{"formula": "(2×1)-reconstructed Si(100) carrying one Br on every dimer atom", "case": "etch step (*Si)2SiBr2 + HBr(g) → (*Si)SiBr3 + *SiH (HBr breaking the Si-Si back bond; once the site has reacted with 1 HBr), A = 1.18 nm² per surface cell", "xc": "rev-vdW-DF2//r2SCAN+rVV10", "remark": "not checked against measurements; includes the strain of a crowded layer", "adsorption energy of the unreacted molecule (negative = exothermic) [eV]": -0.22, "product energy with respect to the separated reactants [eV]": -0.13}
{"formula": "O(2×2)/Ru(0001) surface with hcp-site O at 1/4 ML coverage", "case": "C atom (in C9H15Pt; bonded to 3 H and Pt; one of 3 alike) of the adsorbed product of the step Pt(MeCp)Me3 → C9H15Pt* + H* (Pt(MeCp)Me3 dissociates at a C-H bond of the ring's methyl), adsorbate coverage of 0.99 per nm²", "xc": "PBEsol ΔSCF on r2SCAN+rVV10 geometries", "remark": "not checked against measurements; the product may have lower forms; a charge-transfer final state, so the main line may lie higher", "shift in carbon 1s binding energy from that of carbon bonded to 3 H and Pt in gaseous trimethyl(methylcyclopentadienyl)platinum(IV), after addition of the adsorbate-free surface's work function [eV]": -0.05}
{"formula": "amorphous TiO2 with 4.1 OH per nm²", "case": "H2O adsorbed on a full inhibitor layer of butanethiol (bound by BuSH + OH* → C4H9S* + H2O; 2.7 per nm²), 1.46 nm² cell", "xc": "ωB97M-V//r2SCAN+rVV10", "remark": "r2SCAN+rVV10 missed its lab check on layers' densities and losses; one patch of a glass that a learned potential made", "non-dissociative adsorption energy (negative if bound) [eV]": -0.83}
{"formula": "am-SiO₂ with a surface OH concentration of 4.1 per nm²", "case": "C atom (in C6H14NSi; bonded to 2 H, N and C; one of 2 alike) of the adsorbed product of the step O-H* + SiMe3(NC4H8) → O-SiMe2(NC4H8)* + CH4, adsorbate coverage of 0.69 per nm²", "xc": "r2SCAN ΔSCF on r2SCAN+rVV10 geometries", "remark": "not checked against measurements; one small patch, and a learned potential made the glass; the surface is metastable, as it has a lower form; the product may have lower forms", "core-level C 1s binding-energy shift (relative to C bonded to 2 H, N and C in gaseous SiMe3(NC4H8)) [eV]": 0.00, "initial-state part of the C 1s shift (relative to C bonded to 2 H, N and C in gaseous SiMe3(NC4H8)) [eV]": 0.85, "final-state (screening) part of the C 1s shift (relative to C bonded to 2 H, N and C in gaseous SiMe3(NC4H8)) [eV]": -0.85}
{"formula": "a-InGaZnO₄ obtained at a quenching rate of 3 K ps⁻¹", "case": "Ga atom (bonded to 5 O; to 4 O without the defect; 3.71 Å from the defect) at an O vacancy holding two H (charge 0; as two H on metals; the missing O was bonded to 2 In and 1 Zn; nearest metals In at 2.0 Å, In at 2.1 Å, Zn at 2.2 Å, Ga at 2.9 Å and Zn at 3.3 Å)", "xc": "r2SCAN", "remark": "such values missed their lab check; a learned potential made the glass", "⁷¹Ga NMR quadrupolar coupling parameter C_Q [MHz]": -17.1, "electric field gradient asymmetry parameter": 0.84}
{"formula": "4H-SiC", "sg": "P63mc", "case": "Tc on Si's site, on the hexagonal site of Si, net spin 1 μB at charge 0 and 0 μB at charge -1", "xc": "DD-r2SCAN", "remark": "such barriers missed their lab check, and real ones can be far lower", "electron capture barrier Eb (classical, CCD, initial charge state q = 0) [eV]": 0.52, "Marcus-theory energy barrier to electron capture, initial charge 0 [eV]": 0.45}
{"formula": "the gas-phase dissociation CH2FCN⁺ → CH2CN⁺ + F", "case": "parent molecule: fluoroacetonitrile", "xc": "ωB97M-V//ωB97X-D3(BJ)", "remark": "not checked against measurements", "dissociation energy D_0 [eV]": 2.10}
{"formula": "an isolated pair of neutral Zn and Pd atoms", "case": "lowest electronic state found, head-on collision, by centre-of-mass energy", "xc": "scalar-relativistic CCSD(T)", "remark": "not checked against measurements", "closest-approach distance at 1000 eV [Å]": 0.615}
{"formula": "the transition state of the gas-phase reaction HCl + SiH(NH2)3 → H2 + SiCl(NH2)3", "case": "singlet path; second reactant: a molecular model of a hydride on nitride; surface modeled: silicon nitride", "xc": "ωB97X-D3(BJ)", "interatomic distance R(H-Cl) of the cleaving bond [Å]": 1.77, "H-Cl Mayer bond order (breaking bond)": 0.26, "interatomic distance R(Si-H) of the cleaving bond [Å]": 1.72, "Si-H Mayer bond order (breaking bond)": 0.37, "length of the forming H–H bond [Å]": 0.88, "Mayer bond order for the newly forming hydrogen–hydrogen bond": 0.53}
{"formula": "β-Si3N4", "sg": "P63/m", "case": "Zn on Si's site, charge 0, spin 1, about Cs symmetry, nucleus: Zn with 4 N at 1.89 to 1.99 Å, part of the defect, 1.95 Å from the atom with the most spin", "xc": "HSE06", "remark": "the isotropic part lacks core polarization", "isotropic hyperfine coupling constant of ⁶⁷Zn [MHz]": -17.6, "⁶⁷Zn dipolar hyperfine coupling T (A∥ = a_iso + 2T) [MHz]": -0.81}
{"formula": "Ca+Hf co-substituted GaN in the zinc blende structure (cation site fractions: Ca 4.17%, Hf 4.17%)", "case": "relaxed lattice parameters and positions (zero stress), one Ga₄₄Ca₂Hf₂N₄₈ SQS, no configurational averaging", "xc": "r2SCAN+rVV10", "cell volume per cation [Å3]": 23.37}
{"formula": "the gas-phase silylation Al(CH3CH(CH3)O)(CH3)2 + Si2H6 → Al(SiH3)(CH3)2 + SiH3OCH(CH3)2", "xc": "ωB97X-D3(BJ)", "r(Al–O) of the reacting bond in the first reactant [Å]": 1.70, "Mayer bond order (MBO) of the reactive Al–O bond in the first reactant": 1.14, "Hirshfeld partial charge on the Al atom of the first reactant [e]": 0.61, "Si–Si distance of the second reactant's reacting bond [Å]": 2.33, "order of the reacting silicon-silicon bond in the second reactant from Mayer analysis": 0.95, "Hirshfeld atomic charge of Si at the reaction center in reactant 2 [e]": 0.2}
{"formula": "wurtzite-structure Ga₀.₇₅Sc₀.₂₅N with 16.7% of its cation sites occupied by Al", "case": "stress-free, single Ga₂₈Sc₁₂Al₈N₄₈ special quasirandom structure, collective polarization reversal through the hexagonal-BN-like intermediate", "xc": "LDA", "remark": "the same calculation in r2SCAN+rVV10 missed its lab check; real films switch at far lower fields", "intrinsic coercive field from the maximum slope of the switching path, forward [MV/cm]": 22.6, "intrinsic Ec from the steepest slope of the path (backward) [MV/cm]": 22.5}
{"formula": "In-Ga-Zn oxide (amorphous, 1:4:1 metal atomic ratio)", "case": "H atom (neighbours Zn at 2.04 Å (which has 5 O), Ga at 2.14 Å (5 O); nearest O at 2.18 and 2.36 Å) with the most spin in its sphere at interstitial H (charge 0; as H on metal; nearest metals Zn at 2.0 Å, Ga at 2.1 Å, Ga at 2.6 Å, Ga at 2.9 Å and Ga at 3.2 Å)", "xc": "HSE06 on r2SCAN geometries", "remark": "a learned potential made the glass; this form is never the stable one in HSE06", "¹H Fermi contact hyperfine coupling [MHz]": 1167, "principal ¹H hyperfine coupling constant of least magnitude [MHz]": 1163, "second-strongest principal hyperfine coupling to the hydrogen-1 nucleus [MHz]": 1169, "largest-magnitude eigenvalue of the ¹H hyperfine matrix [MHz]": 1169}
{"formula": "HfO₂ on (0001)-oriented GaN", "case": "O atom (bonded to 4 Hf at 2.07 to 2.28 Å; 4.8 Å into the amorphous HfO2 from the interface at the Ga face (0001) of GaN) in a stack", "xc": "HSE06 ΔSCF", "remark": "atoms' shifts narrowly missed their lab check; one small model of the interface", "core-level shift (CLS) of O 1s from its mean binding energy at interior sites of the amorphous HfO₂ [eV]": 0.17}
{"formula": "zinc-blende GeSi", "case": "silver-on-silicon substitution (Ag_Si)", "xc": "HSE06", "E_ZPL (hole capture, initial charge -1) [eV]": 0.61, "reorganization energy for hole capture by the q = -1 defect [eV]": 0.13, "mean phonon energy ħω for hole capture at q = -1 [meV]": 31, "lower limit on the Huang–Rhys factor for hole capture by a center of charge -1": 4.1, "classical barrier for nonradiative hole capture in charge state -1 [eV]": 0.46, "luminescence band maximum for radiative capture of a hole by the defect with charge -1 [eV]": 0.48}
{"formula": "the gas-phase dissociative electron attachment e⁻ + SnMe2Br2 → SnMeBr2 + CH3⁻", "xc": "CCSD(T)//ωB97X-D3(BJ)", "remark": "not checked against measurements", "reaction threshold energy from thermochemistry at 0 K [eV]": 2.84}
{"formula": "fluorinated monoclinic HfO2(001), with 7.6 bridging F per nm²", "case": "recoil ejection of Hf from the surface, kick along the outward normal to the Hf atom, which has 4 Hf-O and 2 Hf-F bonds to the surface and lies 1.13 Å below the highest atom, 1.06 nm² cell at 0 K, one trajectory after a recoil of 17.35 eV", "xc": "r2SCAN molecular dynamics", "remark": "may be off, as the trajectory didn't conserve energy well", "force on Hf at 13.72 fs (positive back toward the surface) [eV/Å]": 6.40, "force on Hf at 25.44 fs (positive back toward the surface) [eV/Å]": 5.28, "force on Hf at 41.09 fs (positive back toward the surface) [eV/Å]": 4.48, "force on Hf at 58.63 fs (positive back toward the surface) [eV/Å]": 4.98, "force on Hf at 76.63 fs (positive back toward the surface) [eV/Å]": 6.52, "force on Hf at 103.55 fs (positive back toward the surface) [eV/Å]": 5.04}
{"formula": "Si-Ge bond breaking by OH⁻(aq) in SiGe modeled as a SiH₂(OH)-Ge(GeH₃)₃ cluster", "case": "associative pathway, 3 additional explicit waters, etchant concentration 1 mol/L", "xc": "ωB97M-V/SMD//B3LYP-D4", "remark": "this method missed its lab check; ωB97M-V's barriers for Ge and SiGe are far above those from measured etch rates", "electronic part (gas phase) of the Gibbs activation barrier at 25 °C [kJ/mol]": 39.9, "continuum solvation contribution to ΔG‡ at 25 °C [kJ/mol]": 10.0, "ZPE correction to the activation free energy at 25 °C [kJ/mol]": -2.6, "thermal enthalpy term in the activation free energy at 25 °C [kJ/mol]": -3.6, "contribution of the entropy of activation to ΔG‡ at 25 °C (−TΔS‡) [kJ/mol]": 9.5}
{"formula": "In-Ga-Zn oxide (amorphous, 4:1:1 metal atomic ratio)", "case": "O atom (bonded to 3 In and 1 Ga; 2.50 Å from the defect) at an O vacancy (charge +2; the missing O was bonded to 4 In; nearest metals In at 2.2 Å, In at 2.2 Å, In at 2.7 Å, In at 3.4 Å and In at 3.7 Å)", "xc": "LAK on r2SCAN geometries", "remark": "such values missed their lab check; a learned potential made the glass; includes a lasting rearrangement of the glass", "¹⁷O quadrupolar coupling constant C_Q [MHz]": -2.07}
{"formula": "bare copper(111)", "case": "N,N-dimethylaniline adsorbed, slab cell with a surface area of 0.88 nm²", "xc": "r2SCAN+rVV10", "adsorption-induced dipole moment per cell, positive if its positive end points away from the surface [e Å]": 0.68, "Δφ on adsorption [eV]": -1.37, "ΔE_ZPE of adsorption [eV]": -0.01, "harmonic adsorption entropy at 250 °C and 1 bar [J/(mol K)]": -176}
{"formula": "fluorine transfer from adsorbed MoF₅ to the Si-terminated (101̄1) surface of hexagonal MoSi₂ to form adsorbed MoF₄", "xc": "r2SCAN+rVV10//rev-vdW-DF2", "remark": "the same calculation in rev-vdW-DF2 missed its lab check; the surface itself rearranges; it probably has a faster way to split; further bonds break past the saddle", "barrier height from the adsorbed reactant to the transition state [eV]": 0.28, "saddle-point energy with respect to the gaseous reactant [eV]": -2.68}
{"formula": "H interstitial near the o-Hf₀.₅Zr₀.₅O₂(100)/a-SiO₂ interface", "case": "4.1 Å into the orthorhombic Hf0.5Zr0.5O2 from interface 2, bonded to 1 O at charge +1, bonded to 1 Hf + 2 Zr at charge -1", "xc": "HISS", "remark": "one site in one model; its depth differs with its charge; the same calculation in HSE06 missed its lab check", "ε(+1/-1) − E_VBM (orthorhombic Hf₀.₅Zr₀.₅O₂) [eV]": 4.88}
{"formula": "gas-phase dissociative ionization e⁻ + TaF4(NHtBu) → TaF4 + NHtBu⁺ (rearranged) + 2 e⁻", "xc": "ωB97M-V//ωB97X-D3(BJ)", "remark": "not checked against measurements", "reaction threshold energy from thermochemistry at 0 K [eV]": 8.94}